DFT results

Rh (metallic rhodium) (space group Fm-3m), phosphorus interstitial migration by r2SCAN + harmonic transition-state theory (remark: not checked against measurements; the small cell strains the saddle, raising its energy; most of the impurity would be trapped at vacancies, so a measured diffusivity would be lower) => log10 of the diffusion coefficient in m²/s at 100 °C -34.7, log10 of the diffusion coefficient in m²/s at 400 °C -22.0, log10 of the diffusion coefficient in m²/s at 800 °C -16.1, effective activation energy of diffusivity, −kB d(ln D)/d(1/T), at 400 °C 2.12 eV, log₁₀[D₀/(m² s⁻¹)] at 400 °C -6.1
NiSi (nickel monosilicide) (space group Pnma), chlorine interstitial migration, parallel to [010], the direction of highest diffusivity, at equilibrium Cl replaces one Si and pushes it off its site by RPBE + harmonic transition-state theory on rescaled r2SCAN geometries and vibrations (remark: not checked against measurements; the small cell strains the interstitial, raising its energy; the small cell strains the saddle, raising its energy; one saddle of the network is mostly a move of host atoms, with an assumed prefactor; an unconverged hop may be higher; a lower path may have been missed; most of the impurity would be trapped at vacancies, so a measured diffusivity would be lower; reaching this path from the most stable site may cost more) => log10 of the diffusion coefficient in m²/s at 100 °C -26.4, log10 of the diffusion coefficient in m²/s at 400 °C -17.7, log10 of the diffusion coefficient in m²/s at 800 °C -13.6, effective activation energy of diffusivity, −kB d(ln D)/d(1/T), at 400 °C 1.47 eV, log₁₀[D₀/(m² s⁻¹)] at 400 °C -6.7
Ti₂AlC (space group P6₃/mmc), boron interstitial migration, direction of maximum diffusivity, which lies in the (001) plane by RPBE + harmonic transition-state theory on rescaled r2SCAN geometries and vibrations (remark: not checked against measurements) => log10 of the diffusion coefficient in m²/s at 100 °C -19.3, log10 of the diffusion coefficient in m²/s at 400 °C -13.4, log10 of the diffusion coefficient in m²/s at 800 °C -10.7, effective activation energy of diffusivity, −kB d(ln D)/d(1/T), at 400 °C 0.98 eV, log₁₀[D₀/(m² s⁻¹)] at 400 °C -6.1
Mo (molybdenum) (space group Im-3m), helium interstitial migration by RPBE + harmonic transition-state theory on rescaled r2SCAN geometries and vibrations (remark: not checked against measurements; rough, as the barrier is comparable to kT; most of the impurity would be trapped at vacancies, so a measured diffusivity would be lower) => log10 of the diffusion coefficient in m²/s at 100 °C -8.0, log10 of the diffusion coefficient in m²/s at 400 °C -7.6, log10 of the diffusion coefficient in m²/s at 800 °C -7.5, effective activation energy of diffusivity, −kB d(ln D)/d(1/T), at 400 °C 0.06 eV, log₁₀[D₀/(m² s⁻¹)] at 400 °C -7.2
TaB₂ (tantalum diboride) (space group P6/mmm), hydrogen interstitial migration, along [001], the slowest diffusion direction, tunneling neglected by PBEsol + harmonic transition-state theory on rescaled r2SCAN geometries and vibrations (remark: not checked against measurements; the real crystal is probably full of vacancies, unlike this ideal one; most of the impurity would be trapped at vacancies, so a measured diffusivity would be lower) => log10 of the diffusion coefficient in m²/s at 100 °C -22.9, log10 of the diffusion coefficient in m²/s at 400 °C -15.2, log10 of the diffusion coefficient in m²/s at 800 °C -11.7, effective activation energy of diffusivity, −kB d(ln D)/d(1/T), at 400 °C 1.27 eV, log₁₀[D₀/(m² s⁻¹)] at 400 °C -5.7
Hf (hafnium) (space group P6₃/mmc), oxygen interstitial migration, fast-diffusion direction, almost isotropic by PBEsol + harmonic transition-state theory on rescaled r2SCAN geometries and vibrations (remark: the same calculation in r2SCAN missed its lab check on diffusivities) => log10 of the diffusion coefficient in m²/s at 100 °C -35.8, log10 of the diffusion coefficient in m²/s at 400 °C -22.6, log10 of the diffusion coefficient in m²/s at 800 °C -16.5, effective activation energy of diffusivity, −kB d(ln D)/d(1/T), at 400 °C 2.19 eV, log₁₀[D₀/(m² s⁻¹)] at 400 °C -6.2
CoAl (cobalt aluminide) (space group Pm-3m), boron interstitial migration by r2SCAN + harmonic transition-state theory (remark: not checked against measurements; run without spin, though r2SCAN would give the crystal moments; most of the impurity would be trapped at vacancies, so a measured diffusivity would be lower) => log10 of the diffusion coefficient in m²/s at 100 °C -17.7, log10 of the diffusion coefficient in m²/s at 400 °C -12.6, log10 of the diffusion coefficient in m²/s at 800 °C -10.3, effective activation energy of diffusivity, −kB d(ln D)/d(1/T), at 400 °C 0.84 eV, log₁₀[D₀/(m² s⁻¹)] at 400 °C -6.3
TiSi₂ (titanium disilicide) (space group Fddd), sulfur interstitial migration, in its equilibrium configuration S kicks out a host Si and occupies its site, along the fastest diffusion direction [001], axes chosen with a shortest and c longest by r2SCAN + harmonic transition-state theory (remark: not checked against measurements; most of the impurity would be trapped at vacancies, so a measured diffusivity would be lower) => log10 of the diffusion coefficient in m²/s at 100 °C -23.5, log10 of the diffusion coefficient in m²/s at 400 °C -15.8, log10 of the diffusion coefficient in m²/s at 800 °C -12.3, effective activation energy of diffusivity, −kB d(ln D)/d(1/T), at 400 °C 1.27 eV, log₁₀[D₀/(m² s⁻¹)] at 400 °C -6.3
Ru (ruthenium metal) (space group P6₃/mmc), phosphorus interstitial migration, in the (001) plane, where transport is slowest by r2SCAN+rVV10 + harmonic transition-state theory on rescaled r2SCAN geometries and vibrations (remark: not checked against measurements; the small cell strains the interstitial, raising its energy; the small cell strains the saddle, raising its energy; most of the impurity would be trapped at vacancies, so a measured diffusivity would be lower) => log10 of the diffusion coefficient in m²/s at 100 °C -20.2, log10 of the diffusion coefficient in m²/s at 400 °C -13.9, log10 of the diffusion coefficient in m²/s at 800 °C -11.0, effective activation energy of diffusivity, −kB d(ln D)/d(1/T), at 400 °C 1.04 eV, log₁₀[D₀/(m² s⁻¹)] at 400 °C -6.1
CuAl2 (space group I4/mcm), F migration by the interstitial mechanism, in the fastest direction, along [001] by RPBE + harmonic transition-state theory on rescaled r2SCAN geometries and vibrations (remark: not checked against measurements) => log10 of the diffusion coefficient in m²/s at 100 °C -10.2, log10 of the diffusion coefficient in m²/s at 400 °C -8.4, log10 of the diffusion coefficient in m²/s at 800 °C -7.5, effective activation energy of diffusivity, −kB d(ln D)/d(1/T), at 400 °C 0.30 eV, log₁₀[D₀/(m² s⁻¹)] at 400 °C -6.1
an extra H atom in amorphous Mo2C, mean over cells, no tunneling by PBEsol + harmonic transition-state theory on rescaled r2SCAN geometries and vibrations (remark: not checked against measurements; for H in metallic glasses such barriers are mostly above the measured ones; a learned potential made the glass; may be off by several orders of magnitude) => log10 of the diffusion coefficient in m²/s at 25 °C -20.0, log10 of the diffusion coefficient in m²/s at 100 °C -17.3, log10 of the diffusion coefficient in m²/s at 400 °C -12.5
Mo₃Si (trimolybdenum silicide) (space group Pm-3n), fluorine interstitial migration by RPBE + harmonic transition-state theory on rescaled r2SCAN geometries and vibrations (remark: not checked against measurements; most of the impurity would be trapped at vacancies, so a measured diffusivity would be lower) => log10 of the diffusion coefficient in m²/s at 100 °C -10.4, log10 of the diffusion coefficient in m²/s at 400 °C -8.9, log10 of the diffusion coefficient in m²/s at 800 °C -8.2, effective activation energy of diffusivity, −kB d(ln D)/d(1/T), at 400 °C 0.25 eV, log₁₀[D₀/(m² s⁻¹)] at 400 °C -7.0